Computed values

Ni3 Ta1 in R3̄m, No. 166, (0001) facet, 12.8 Å thick layer by SCAN+rVV10 (remark: doubtful: it includes the strain energy of another functional's geometry) → surface energy 2.62 J/m²
Ag6 Al1 in I4/mmm, No. 139, (101) facet, 8.7 Å thick layer by EAM (force field) → surface energy 1.09 J/m²
In1 N6 Sc2 Y3 in C2/m, No. 12, (100) facet, 5.0 Å thick layer by GGA-PBEsol → surface energy 2.84 J/m²
Au2 S4 Sn1 Sr1 in I222, No. 23, (100) facet, 6.5 Å thick layer by GGA-PBEsol → surface energy 0.36 J/m²
Cr2 O6 Re1 in P4₂/mnm, No. 136, (001) facet, 9.0 Å thick layer by vdW-DF-C09 (remark: doubtful: it includes the strain energy of another functional's geometry) → surface energy 1.87 J/m²
Cu1 O1 P1 Th1 in P4/nmm, No. 129, (100) facet, 7.7 Å thick layer by BEEF-vdW (remark: doubtful: it includes the strain energy of another functional's geometry) → surface energy 1.42 J/m²
Ge3 Se4 in C2/m, No. 12, (010) facet, 9.3 Å thick layer by PBEsol+D3(BJ) (remark: doubtful: it includes the strain energy of another functional's geometry) → surface energy 0.68 J/m²
MgZn3Te4 in P3m1, (11-20) surface, 10.8 Å film by GAM (remark: doubtful: it includes the strain energy of another functional's geometry) → surface energy 0.17 J/m²
Co1 Ga1 Ru1 V1 in F4̄3m, No. 216, (110) facet, 8.2 Å thick layer by LDA (remark: doubtful: it includes the strain energy of another functional's geometry) → surface energy 2.35 J/m²
As2 Cr1 La1 in R3̄m, No. 166, (112̄0) facet, 6.0 Å thick layer by WC (remark: doubtful: it includes the strain energy of another functional's geometry) → surface energy 1.25 J/m²
Sb1 Sc5 Te4 in I4/m, No. 87, (001) facet, 8.7 Å thick layer by PET-OMat-S (machine-learned potential) → surface energy 0.28 J/m²
Ge1 Mo1 Si1 in P4/nmm, No. 129, (101) facet, 12.4 Å thick layer by GGA-PBEsol → surface energy 2.23 J/m²
Ag1 F6 Te1 in Fm3̄m, No. 225, (110) facet, 9.1 Å thick layer by PET-MAD-S 1.6 (machine-learned potential) → surface energy 0.20 J/m²
Al1 Ta1 Y1 in P4/nmm, No. 129, (100) facet, 8.1 Å thick layer by r2SCAN+SOC (remark: doubtful: it includes the strain energy of another functional's geometry) → surface energy 1.71 J/m²
HfTiN2 in R-3m, (11-20) surface, 4.6 Å film by optB88-vdW (remark: doubtful: it includes the strain energy of another functional's geometry) → surface energy 3.15 J/m²
ThNF in R-3m, (10-10) surface, 4.6 Å film by r2SCAN+SOC → surface energy 1.60 J/m²
Ga1 N1 Sr1 in P4/nmm, No. 129, (100) facet, 9.4 Å thick layer by mBEEF (remark: doubtful: it includes the strain energy of another functional's geometry) → surface energy 0.94 J/m²
Hf1 P1 V2 in Cmcm, No. 63, (100) facet, 6.7 Å thick layer by MACE-MPA-0 (machine-learned potential) → surface energy 2.39 J/m²
Ba1 Te4 U1 in C2/m, No. 12, (100) facet, 12.3 Å thick layer by r²SCAN → surface energy 0.37 J/m²
In1 Li1 Mg1 O3 in Imm2, No. 44, (010) facet, 8.6 Å thick layer by SCAN (remark: doubtful: it includes the strain energy of another functional's geometry) → surface energy 1.04 J/m²
Ga1 Pt1 Ti1 in P6₃/mmc, No. 194, (112̄0) facet, 4.4 Å thick layer by GGA-PBEsol → surface energy 1.78 J/m²
Hg1 La1 Pd1 in P6̄2m, No. 189, (101̄0) facet, 13.4 Å thick layer by SCAN+rVV10 (remark: doubtful: it includes the strain energy of another functional's geometry) → surface energy 1.28 J/m²
Al1 B2 Co1 Mn1 in Amm2, No. 38, (010) facet, 5.8 Å thick layer by GGA-PBEsol → surface energy 3.30 J/m²
Pt2 Rh7 in P3̄1m, No. 162, (0001) facet, 13.2 Å thick layer by MACE-MPA-0 (machine-learned potential) → surface energy 2.06 J/m²
Cd2 Hg1 Mg2 S5 in Cm, No. 8, (010) facet, 4.1 Å thick layer by HSE06 → surface energy 0.37 J/m²
YPdAs in Pnma, (100) surface, 13.9 Å film by PET-OMAD-S (machine-learned potential) → surface energy 1.27 J/m²
C4 Hf1 Zr4 in I4/m, No. 87, (100) facet, 11.1 Å thick layer by HSE06 (remark: doubtful: it includes the strain energy of another functional's geometry) → surface energy 2.35 J/m²
Be1 Hg5 Te6 in Cm, No. 8, (010) facet, 6.7 Å thick layer by LDA (remark: doubtful: it includes the strain energy of another functional's geometry) → surface energy 0.33 J/m²
Br3 Fr1 Rb2 in P3̄m1, No. 164, (101̄0) facet, 12.8 Å thick layer by SG4 (remark: doubtful: it includes the strain energy of another functional's geometry) → surface energy 0.24 J/m²
Mo2 Ta1 W2 in R3̄m, No. 166, (101̄1) facet, 11.2 Å thick layer by LDA (remark: doubtful: it includes the strain energy of another functional's geometry) → surface energy 4.19 J/m²
Ag5 Pt1 in P6̄2m, No. 189, (101̄0) facet, 4.3 Å thick layer by PET-OMAD-S (machine-learned potential) → surface energy 1.22 J/m²
Hf2N2Se in Immm, (010) surface, 12.3 Å film by HISS (remark: doubtful: it includes the strain energy of another functional's geometry) → surface energy 1.09 J/m²